Crystal, System, Theory, Remark, Result
CH₃C(O)₂CHC(CH₃)O* → acac* + O* on the Cu(111) surface, acac: acetylacetonate, harmonic transition-state theory on optB88-vdW//rev-vdW-DF2, the same calculation in rev-vdW-DF2 missed its lab check on barriers, "log10 k_fwd (s⁻¹) at 200 °C 11.1; log10 k_fwd (s⁻¹) at 300 °C 11.5; log10 k_fwd (s⁻¹) at 400 °C 11.8; log₁₀(k_−1/s⁻¹), reverse step, per site with θ = 1 for each reacting adsorbate, T = 300 °C 6.7"
decomposition of adsorbed Ti(NH₂)F to adsorbed TiF and adsorbed NH₂ on N/Ti-terminated TiN(100), -, harmonic transition-state theory on optB88-vdW//rev-vdW-DF2, the same calculation in rev-vdW-DF2 missed its lab check on barriers; the saddle is mainly another motion than the bond's breaking, "log10 k_fwd (s⁻¹) at 200 °C -6.3; log10 k_fwd (s⁻¹) at 300 °C -2.8; log10 k_fwd (s⁻¹) at 400 °C -0.4; log₁₀(k_−1/s⁻¹), reverse step, per site with θ = 1 for each reacting adsorbate, T = 300 °C 12.7"
the reaction Mo(CH2CHCH2)Cp(CO)2* + O* → Mo(cyclo[CCHCHCHCH])(CH2CHCH2)(CO)2* + OH* on Mo(111), -, harmonic transition-state theory on rev-vdW-DF2, this method missed its lab check on barriers; a lower minimum lies just before the saddle, log10 of the forward rate constant in site⁻¹ s⁻¹ at 200 °C and unit coverages 9.7; log10 of the forward rate constant in site⁻¹ s⁻¹ at 300 °C and unit coverages 10.3; log10 of the forward rate constant in site⁻¹ s⁻¹ at 400 °C and unit coverages 10.7
MoOCl₄* + SiH₃* → MoOCl₃* + SiH₃Cl* step on the (112) surface of tetragonal MoSi₂ with Si termination, -, harmonic transition-state theory on rev-vdW-DF2, "this method missed its lab check on barriers; the surface itself rearranges; the path may rise further; only an estimate, as no saddle converged", log10 of the forward rate constant in site⁻¹ s⁻¹ at 200 °C and unit coverages 6.2; log10 of the forward rate constant in site⁻¹ s⁻¹ at 300 °C and unit coverages 7.1; log10 of the forward rate constant in site⁻¹ s⁻¹ at 400 °C and unit coverages 7.7
reaction Cu(CH3N(CH3)CH2C(CH3)O)(dmap)* → Cu(dmap)* + CH3N(CH3)CH2C(CH3)O* on Al-terminated θ-CuAl2(001), dmap: 1-dimethylamino-2-propoxide, harmonic transition-state theory on RPBE//rev-vdW-DF2, a bond is so stretched that an adsorbate may be little more than its pieces; an earlier saddle may be higher, log10 k_fwd (s⁻¹) at 200 °C 5.9; log10 k_fwd (s⁻¹) at 300 °C 7.1; log10 k_fwd (s⁻¹) at 400 °C 7.9
decomposition of the BO adsorbate to B and O adatoms on ruthenium (101̄5), -, harmonic transition-state theory on optB88-vdW//rev-vdW-DF2, "the same calculation in rev-vdW-DF2 missed its lab check on barriers; the barrier may be too low, as DFT didn't follow the whole path", "log10 k_fwd (s⁻¹) at 200 °C -4.8; log10 k_fwd (s⁻¹) at 300 °C -1.8; log10 k_fwd (s⁻¹) at 400 °C 0.4; log₁₀(k_−1/s⁻¹), reverse step, per site with θ = 1 for each reacting adsorbate, T = 300 °C 3.3"
reaction RhCp(CO)2* → Rh(cyclo[CCHCHCHCH])(CO)2* + H* on Rh(111) precovered with 3.8 NH per nm², in-plane cell area 1.57 nm², harmonic transition-state theory on optB88-vdW//rev-vdW-DF2, "the same calculation in rev-vdW-DF2 missed its lab check on clean surfaces' barriers; may be too fast, as any rise to the separated fragments isn't counted", "log10 k_fwd (s⁻¹) at 200 °C 5.8; log10 k_fwd (s⁻¹) at 300 °C 7.1; log10 k_fwd (s⁻¹) at 400 °C 7.9; log10 of the reactive sticking coefficient at 300 °C, neglecting site blocking by the layer 0.0"
the reaction cyclo[CCCHCHCHCH]* → CCHCHCHCHC* on Si-terminated C54-TiSi2(111), -, harmonic transition-state theory on RPBE//rev-vdW-DF2, the surface itself rearranges; a much lower path may exist, log10 k_fwd (s⁻¹) at 200 °C -11.6; log10 k_fwd (s⁻¹) at 300 °C -7.3; log10 k_fwd (s⁻¹) at 400 °C -4.3; log10(k_rev/s⁻¹) at 300 °C 3.7
the reaction SiCl3N(CH3)2* → N(CH3)2* + SiCl3* on Si-terminated TiSi(210) (axes b < c < a), -, harmonic transition-state theory on optB88-vdW//rev-vdW-DF2, "the same calculation in rev-vdW-DF2 missed its lab check on barriers; only an estimate, as no saddle converged", "log10 k_fwd (s⁻¹) at 200 °C 1.6; log10 k_fwd (s⁻¹) at 300 °C 3.4; log10 k_fwd (s⁻¹) at 400 °C 4.6; log₁₀(k_−1/s⁻¹), reverse step, per site with θ = 1 for each reacting adsorbate, T = 300 °C -4.0; log10 of the reaction probability per gas-surface collision at 300 °C -5.7"
"surface reaction SiF₂_ads → SiF_ads + F_ads on CoSi(100), Co/Si termination", -, harmonic transition-state theory on RPBE//rev-vdW-DF2, -, "log10 k_fwd (s⁻¹) at 200 °C 2.8; log10 k_fwd (s⁻¹) at 300 °C 4.4; log10 k_fwd (s⁻¹) at 400 °C 5.5; log₁₀(k_−1/s⁻¹), reverse step, per site with θ = 1 for each reacting adsorbate, T = 300 °C 10.3; log10 of the reaction probability per gas-surface collision at 300 °C 0.0"
reaction iPr-dad* → CH3CH(CH3)NCHCNCH(CH3)CH3* + H* on Si-terminated CoSi2(111), "iPr-dad: 1,4-diisopropyl-1,4-diazabutadiene", harmonic transition-state theory on RPBE//rev-vdW-DF2, "the barrier may be too low, as DFT didn't follow the whole path", "log10 k_fwd (s⁻¹) at 200 °C 13.0; log10 k_fwd (s⁻¹) at 300 °C 13.1; log10 k_fwd (s⁻¹) at 400 °C 13.1; log₁₀(k_−1/s⁻¹), reverse step, per site with θ = 1 for each reacting adsorbate, T = 300 °C 6.7; log10 of the reaction probability per gas-surface collision at 300 °C -5.9"
decomposition of adsorbed SiF₃CH₃ to adsorbed CH₃ and adsorbed SiF₃ on Ni/Si-terminated NiSi(111), -, harmonic transition-state theory on rev-vdW-DF2, this method missed its lab check on barriers, "log10 k_fwd (s⁻¹) at 200 °C -4.8; log10 k_fwd (s⁻¹) at 300 °C -2.0; log10 k_fwd (s⁻¹) at 400 °C 0.1; log₁₀(k_−1/s⁻¹), reverse step, per site with θ = 1 for each reacting adsorbate, T = 300 °C -9.9; log10 of the reaction probability per gas-surface collision at 300 °C -15.0"
Ir(CO)₄* → Ir(CO)₃* + CO* on Ir(111), -, harmonic transition-state theory on RPBE//rev-vdW-DF2, a ligand is bound by another atom than usual, log10 k_fwd (s⁻¹) at 200 °C 13.0; log10 k_fwd (s⁻¹) at 300 °C 13.0; log10 k_fwd (s⁻¹) at 400 °C 13.0
the reaction MoO(NH3)(OH)* → MoO(H2O)(NH2)* on Mo/N-terminated β-Mo2N(001), -, harmonic transition-state theory on r2SCAN+rVV10//rev-vdW-DF2, "the same calculation in rev-vdW-DF2 missed its lab check on barriers; only an estimate, as no saddle converged", log10 k_fwd (s⁻¹) at 200 °C -1.8; log10 k_fwd (s⁻¹) at 300 °C 0.7; log10 k_fwd (s⁻¹) at 400 °C 2.4; log10(k_rev/s⁻¹) at 300 °C 5.0
the reaction CH3C(C)O* → CH3CO* + C* on Ni(111), -, harmonic transition-state theory on RPBE//rev-vdW-DF2, -, "log10 k_fwd (s⁻¹) at 200 °C -1.2; log10 k_fwd (s⁻¹) at 300 °C 1.2; log10 k_fwd (s⁻¹) at 400 °C 2.9; log₁₀(k_−1/s⁻¹), reverse step, per site with θ = 1 for each reacting adsorbate, T = 300 °C 7.6"
surface reaction CH* → C* + H* over the Al-terminated (110) plane of Al₃Ta, -, harmonic transition-state theory on optB88-vdW//rev-vdW-DF2, the same calculation in rev-vdW-DF2 missed its lab check on barriers, "log10 k_fwd (s⁻¹) at 200 °C -5.0; log10 k_fwd (s⁻¹) at 300 °C -1.8; log10 k_fwd (s⁻¹) at 400 °C 0.5; log₁₀(k_−1/s⁻¹), reverse step, per site with θ = 1 for each reacting adsorbate, T = 300 °C 7.8"
"loss of one H atom from adsorbed CH₂OH to the surface, forming HCHO* and H*, on Al-terminated RuAl(100)", -, harmonic transition-state theory on RPBE//rev-vdW-DF2, -, "log10 k_fwd (s⁻¹) at 200 °C 7.6; log10 k_fwd (s⁻¹) at 300 °C 8.5; log10 k_fwd (s⁻¹) at 400 °C 9.1; log₁₀(k_−1/s⁻¹), reverse step, per site with θ = 1 for each reacting adsorbate, T = 300 °C 4.2"
the reaction Al(CH3)3I* + TiI3* → Al(CH3)2I* + Ti(CH3)I3* on Al-terminated γ-TiAl(110), -, harmonic transition-state theory on r2SCAN+rVV10//rev-vdW-DF2, "the same calculation in rev-vdW-DF2 missed its lab check on barriers; the saddle is only one stage's, and another may be higher; a lower minimum lies just before the saddle; DFT didn't follow the whole path; the slab's lower magnetic state isn't used; a reactant or product has no intact minimum", log10 of the forward rate constant in site⁻¹ s⁻¹ at 200 °C and unit coverages 10.5; log10 of the forward rate constant in site⁻¹ s⁻¹ at 300 °C and unit coverages 10.8; log10 of the forward rate constant in site⁻¹ s⁻¹ at 400 °C and unit coverages 10.9
reaction Co(acac)* → Co* + acac* on Co(0001), acac: acetylacetonate, harmonic transition-state theory on RPBE//rev-vdW-DF2, the saddle has no imaginary mode on a rigid slab, "log10 k_fwd (s⁻¹) at 200 °C 5.3; log10 k_fwd (s⁻¹) at 300 °C 6.4; log10 k_fwd (s⁻¹) at 400 °C 7.3; log₁₀(k_−1/s⁻¹), reverse step, per site with θ = 1 for each reacting adsorbate, T = 300 °C 8.0"
the reaction Ir(CH2CHCH2)* → Ir* + CH2CHCH2* on Si-terminated IrSi(011) (axes b < a < c), -, harmonic transition-state theory on optB88-vdW//rev-vdW-DF2, "the same calculation in rev-vdW-DF2 missed its lab check on barriers; the surface itself rearranges; the barrier may be far too high, as the path may not begin at the reactant's lowest pose", "log10 k_fwd (s⁻¹) at 200 °C -1.5; log10 k_fwd (s⁻¹) at 300 °C 1.0; log10 k_fwd (s⁻¹) at 400 °C 2.8; log₁₀(k_−1/s⁻¹), reverse step, per site with θ = 1 for each reacting adsorbate, T = 300 °C 7.8"
dissociation of adsorbed Si₃H₈ into adsorbed SiH₃SiH₂ and SiH₃ on the Si-terminated TaSi₂(101̄2) surface, -, harmonic transition-state theory on r2SCAN+rVV10//rev-vdW-DF2, "the same calculation in rev-vdW-DF2 missed its lab check on barriers; the barrier may be too low, as DFT didn't follow the whole path; it probably has a faster way to split; an earlier saddle may be higher", "log10 k_fwd (s⁻¹) at 200 °C 13.0; log10 k_fwd (s⁻¹) at 300 °C 13.1; log10 k_fwd (s⁻¹) at 400 °C 13.1; log₁₀(k_−1/s⁻¹), reverse step, per site with θ = 1 for each reacting adsorbate, T = 300 °C 0.8; log10 of the reaction probability per gas-surface collision at 300 °C 0.0"
Ta(HN(CH₃)₂)(NH)* → Ta(NH)* + HN(CH₃)₂* on the N-terminated ε-TaN(101̄1) surface, -, harmonic transition-state theory on optB88-vdW//rev-vdW-DF2, "the same calculation in rev-vdW-DF2 missed its lab check on barriers; the barrier may be too low, as DFT didn't follow the whole path; the barrier may be far too high, as the path may not begin at the reactant's lowest pose", "log10 k_fwd (s⁻¹) at 200 °C 0.9; log10 k_fwd (s⁻¹) at 300 °C 3.0; log10 k_fwd (s⁻¹) at 400 °C 4.5; log₁₀(k_−1/s⁻¹), reverse step, per site with θ = 1 for each reacting adsorbate, T = 300 °C 0.9"
the reaction Pt(PF3)4* → Pt(PF3)3* + PF3* on Si-terminated PtSi(011) (axes b < a < c), -, harmonic transition-state theory on RPBE//rev-vdW-DF2, "DFT didn't follow the whole path; the reactant is unbound in this method, so this means little", log10 k_fwd (s⁻¹) at 200 °C 0.3; log10 k_fwd (s⁻¹) at 300 °C 2.4; log10 k_fwd (s⁻¹) at 400 °C 3.9
reaction C6H6* → cyclo[CCHCHCHCHCH]* + H* on Al-terminated Al3Ti(110), -, harmonic transition-state theory on r2SCAN+rVV10//rev-vdW-DF2, the same calculation in rev-vdW-DF2 missed its lab check on barriers, "log10 k_fwd (s⁻¹) at 200 °C -1.1; log10 k_fwd (s⁻¹) at 300 °C 1.3; log10 k_fwd (s⁻¹) at 400 °C 2.9; log₁₀(k_−1/s⁻¹), reverse step, per site with θ = 1 for each reacting adsorbate, T = 300 °C 4.7; log10 of the reaction probability per gas-surface collision at 300 °C -9.7"
"surface reaction AlH(CH₃)₂Cl_ads → AlH(CH₃)₂_ads + Cl_ads on RhAl(110), Al/Rh termination", -, harmonic transition-state theory on rev-vdW-DF2, "this method missed its lab check on barriers; a bond is so stretched that an adsorbate may be little more than its pieces; the barrier may be far too high, as the path may not begin at the reactant's lowest pose; only an estimate, as no saddle converged", "log10 k_fwd (s⁻¹) at 200 °C 9.6; log10 k_fwd (s⁻¹) at 300 °C 10.1; log10 k_fwd (s⁻¹) at 400 °C 10.4; log₁₀(k_−1/s⁻¹), reverse step, per site with θ = 1 for each reacting adsorbate, T = 300 °C 9.4"
"loss of one F atom from adsorbed PF₂ to the surface, forming PF* and F*, on Si-terminated Mo₃Si(110)", -, harmonic transition-state theory on RPBE//rev-vdW-DF2, -, "log10 k_fwd (s⁻¹) at 200 °C 9.2; log10 k_fwd (s⁻¹) at 300 °C 9.8; log10 k_fwd (s⁻¹) at 400 °C 10.3; log₁₀(k_−1/s⁻¹), reverse step, per site with θ = 1 for each reacting adsorbate, T = 300 °C 4.8"
the reaction NHNH* → NHN* + H* on Pt(111), -, harmonic transition-state theory on optB88-vdW//rev-vdW-DF2, the same calculation in rev-vdW-DF2 missed its lab check on barriers, "log10 k_fwd (s⁻¹) at 200 °C 7.1; log10 k_fwd (s⁻¹) at 300 °C 8.2; log10 k_fwd (s⁻¹) at 400 °C 9.0; log₁₀(k_−1/s⁻¹), reverse step, per site with θ = 1 for each reacting adsorbate, T = 300 °C 4.7; log10 of the reaction probability per gas-surface collision at 300 °C 0.0"
reaction Ni(dmap)2* → Ni(CH3N(CH2)CH2CH(CH3)O)(dmap)* + H* on Ni-terminated δ-Ni2Si(100) (axes b < a < c), dmap: 1-dimethylamino-2-propoxide, harmonic transition-state theory on optB88-vdW//rev-vdW-DF2, the same calculation in rev-vdW-DF2 missed its lab check on barriers, "log10 k_fwd (s⁻¹) at 200 °C 1.6; log10 k_fwd (s⁻¹) at 300 °C 3.5; log10 k_fwd (s⁻¹) at 400 °C 4.9; log₁₀(k_−1/s⁻¹), reverse step, per site with θ = 1 for each reacting adsorbate, T = 300 °C 0.3; log10 of the reaction probability per gas-surface collision at 300 °C 0.0"
cyclo[C(CH₂CH₃)(SiH)CHCHCHCH]* → cyclo[C(CH₂CH₃)(Si)CHCHCHCH]* + H* on CsCl-type RuSi(110) with mixed Ru/Si termination, -, harmonic transition-state theory on rev-vdW-DF2, this method missed its lab check on barriers, "log10 k_fwd (s⁻¹) at 200 °C 7.9; log10 k_fwd (s⁻¹) at 300 °C 8.9; log10 k_fwd (s⁻¹) at 400 °C 9.6; log₁₀(k_−1/s⁻¹), reverse step, per site with θ = 1 for each reacting adsorbate, T = 300 °C 10.6"
the reaction SiF2* → SiF* + F* on Si-terminated Mo5Si3(110), -, harmonic transition-state theory on RPBE//rev-vdW-DF2, -, "log10 k_fwd (s⁻¹) at 200 °C 1.2; log10 k_fwd (s⁻¹) at 300 °C 3.1; log10 k_fwd (s⁻¹) at 400 °C 4.5; log₁₀(k_−1/s⁻¹), reverse step, per site with θ = 1 for each reacting adsorbate, T = 300 °C 7.4; log10 of the reaction probability per gas-surface collision at 300 °C 0.0"